When CuLuO2 (R-3m, No. 166) is calculated with vdW-DF-C09, the elastic constant C33 is 316.0 GPa, the elastic constant C44 is 10.57 GPa and the ν_VRH is 0.383.

When Ta8V (I4/mmm, No. 139) is calculated with r2SCAN, the elastic constant C33 is 275.8 GPa, the elastic constant C44 is 69.64 GPa, the ν_VRH is 0.357, the polycrystalline longitudinal sound velocity is 4.261 km s⁻¹, the polycrystalline transverse sound velocity is 2.011 km s⁻¹ and the ΘD (elastic) is 259.2 K.